Computed values

(110) tetragonal AgBSe2 surface (I-42d), 6.0 Å thin film | HSE06 | mean nearest-neighbour distance 2.146 Å | vertical distance between the film's topmost and bottommost nuclei 5.113 Å | shortest interatomic distance d_min 1.908 Å
monoclinic HgIn4Sb4Se (Cm) | GGA-PBEsol | atomic volume 33.7 Å³ per atom
ZrPdTe4 (P-3m1), neutral Te interstitial, 24-atom cell | LDA | density of states within about 0.4 eV of the Fermi energy 0.499 states/eV per atom
Mg4IrNiIn2 (P-6m2), Cd substituting for Mg (next to 3 In, 3 Ir, 4 Mg and 1 Ni), 1 in 16 | HSEsol | density of states within about 0.4 eV of the Fermi energy 0.374 states/eV per atom
monoclinic MnNiO6Sc2 (P21/c), neutral O vacancy (site 2 of 3), cell size N_atoms = 40 | r²SCAN0 (remark: not the ground state) | computed largest energy gap near the Fermi level 2.379 eV | computed energy gap between occupied and unoccupied states 2.379 eV | net spin magnetisation per cell 20 μ_B | largest local spin magnetic moment μ_spin 3.379 μ_B
(110) triclinic AuGaTe3 surface (P-1), 13.3 Å thin film | GGA-PBEsol | γ_surf 0.40 J/m^2
FrPbSb (C2/m) | SG4 | computed band gap Eg 0.00 eV
Cr (Pm-3n), Pd substituting for Cr (12-fold site), 1 in 32 | r²SCAN | lattice parameter a 4.523 Å | average nearest-neighbor distance at the 12-coordinate dopant site 2.581 Å | per-atom volume change ΔV/V0 0.953 %
(100) tetragonal Mo4Nb surface (I4/m), 3.5 Å thin film | GGA-PBEsol | WF 4.35 eV
(100) tetragonal CdCl2F2Rb2 surface (I4/mmm), 11.4 Å thin film | HISS | computed band gap Eg 5.76 eV
cubic GaMgPdRh (F-43m), neutral Ga-on-Pd antisite, cell size N_atoms = 32 | r²SCAN | density of states within about 0.4 eV of the Fermi energy 0.412 states/eV per atom
L12 TiAl3 (Pm-3m), Nb substituting for Al, 1 in 24 | r²SCAN | density of states within about 0.4 eV of the Fermi energy 0.480 states/eV per atom
(100) orthorhombic CdTe surface (Pbca), 7.8 Å thin film | HSE06 | computed band gap Eg 1.77 eV [experimental value: bulk CdTe (sphalerite, F-43m): band gap = 1.5 eV (at Γ)]
(11-20) rhombohedral AlCoCu5 surface (R3m), 5.1 Å thin film | r²SCAN+rVV10 | WF 4.39 eV
(11-20) trigonal Co2NiSi5Ta surface (P3m1), 3.8 Å thin film | TASK (remark: doubtful) | density of states within about 0.2 eV of the Fermi energy 0.383 states/eV per atom
trigonal Ag5Co7Cu2 (P3m1), Ni on the Co site (site 1 of 7), x_Ni = 3.57% | r²SCAN | density of states within about 0.4 eV of the Fermi energy 0.587 states/eV per atom | spin polarization near EF -56.01 % | net spin magnetisation per cell 51 μ_B | largest local spin magnetic moment μ_spin 2.047 μ_B